First-principles data

SrRuRhB₂ (#119) by r²SCAN → colour parameter L* 68, CIE 1976 a* coordinate -4, CIELAB yellow-blue coordinate b* 9, chroma (C*ab) 9